Calculated properties

| compound | symmetry | expt. | theory | calculated band gap [eV] |
|---|---|---|---|---|
| Ba2TaMoN5 | Cmc21 | - | HSE06 | 2.4 |
| Ag12Ga3Sn | P4/mmm | - | r2SCAN | 0.0 |
| BaScMgSn2 | I-4m2 | - | r2SCAN | 0.0 |
| Sr3EuCl8 | I4/mmm | - | HSE06 | 3.9 |
| Ba2FeScO5 | Cmc21 | - | HSE06 | 4.3 |
| Cs2Ti6O13 | C2/m | - | HSE06 | 4.2 |
| Ca3Ga4Ge6 | C2/m | - | HSE06 | 0.0 |
| Ba2YCu2CoO7 | Pmmm | - | HSE06 | 1.4 |
| YGaSn | I41md | - | r2SCAN | 0.0 |
| Rb3ScU2Se6 | C2/m | - | HSE06 | 0.9 |
| La2RhIrIn4 | Amm2 | - | r2SCAN | 0.0 |
| C14H12N2O | P-1 | - | HSE06 | 3.7 |
| HfTi2Pd4Sb4 | I-42m | - | GW (G0W0 from r2SCAN) | 0.9 |
| BaSn3Ge | Cm | - | HSE06 | 0.0 |
| Th2Ru2Pb | Cmmm | - | HSE06 | 0.0 |
| Zr3Al | P63/mmc | Zr3Al (Pm-3m): band gap = 0 eV (a metal, no gap) | r2SCAN | 0.0 |
| C9H9F3N2O3S | P21 | - | HSE06 | 4.6 |
| C8H18BrNO2SZn | P-1 | - | r2SCAN+rVV10 | 4.6 |
| SrCu4Ga6 | P-6m2 | - | r2SCAN | 0.0 |
| PbTcO4I | C2/m | - | HSE06 | 1.9 |
| ilmenite-type LiAsO3 | - | - | HSE06 | 5.8 |
| ZnBeGe2N4 | I-4 | - | GW (G0W0 from r2SCAN) | 4.1 |
| LiMgScBr6 | P-31c | - | HSE06 | 4.3 |
| Ba(O2)3 | C2/c | - | HSE06 | 1.2 |
| Y2FeRu5B2 | P4/mbm | - | r2SCAN | 0.0 |
| La10MgTi7O30 | P3 | - | HSE06 | 3.8 |
| MgSn4Se5 | R-3m | - | HSE06 | 0.0 |
| C10H14O2 | P21 | - | HSE06 | 4.9 |
| LiPaSeS2 | P21/m | - | HSE06 | 1.1 |
| Mn(VO)2(PO4)2·4H2O | I4/m | - | HSE06 | 3.8 |
| Sc2Ge5 | Pmmn | - | r2SCAN | 0.0 |
| Sr3In9Al2 | Immm | - | r2SCAN | 0.0 |